With r2SCAN, we obtain for tetragonal CrNi7 [P4/mmm] an interband contribution to ε_2 at 0.5 eV of 68, an interband contribution to ε_2 at 0.75 eV of 60, an interband contribution to ε_2 at 1 eV of 62, an interband contribution to ε_2 at 1.25 eV of 45, an interband contribution to ε_2 at 1.5 eV of 36 and an interband contribution to ε_2 at 2 eV of 31.
With r2SCAN, we obtain for monoclinic Pd3Pt4Al2 [C2/m] a main component V_zz of the EFG tensor at Al of -0.53 ×10²¹ V/m², a η of the EFG at Al of 0.62, an absolute value of the nuclear quadrupole coupling constant of aluminum of 1.88 MHz and a highest Al NQR frequency of 0.529 MHz.
Calculations on C8H9Cl2NO4 [P-1] with r2SCAN+rVV10 yield a ∂E_g/∂p of -24.7 meV/GPa, a computed V(dE_g/dV) of 0.31 eV, a computed rate of change of the minimum vertical gap with the natural logarithm of volume of 0.28 eV and a B of 12.6 GPa.
Calculations on tetragonal Co2MnAl [P4/mmm] with r2SCAN yield an absolute value of the nuclear quadrupole coupling constant of manganese of 4.48 MHz, a highest Mn NQR frequency of 1.34 MHz, a main component V_zz of the EFG tensor at Al of 0.69 ×10²¹ V/m², a η of the EFG at Al of 0.00, an absolute value of the nuclear quadrupole coupling constant of aluminum of 2.43 MHz and a highest Al NQR frequency of 0.729 MHz.
With r2SCAN+U, we obtain for LaAg2CuF8 [P-1] an E_f of -2.44 eV/atom.
Calculations on Ag8Au4Ge [Pm] with r2SCAN yield a V/N of 17.6 Å³/atom.
Calculations on orthorhombic Y3Ag2Al9 [Immm] with r2SCAN yield a volume-normalised absorption cross-section of a small spherical particle in water over 400–700 nm of 11 μm²/μm³ and a volume-normalised absorption cross-section of a small spherical particle in water over 700–1350 nm of 3.9 μm²/μm³.
With r2SCAN, we obtain for rhombohedral HfMnZn17 [R3m] a density of electronic states at ε_F of 0.22 per eV per atom.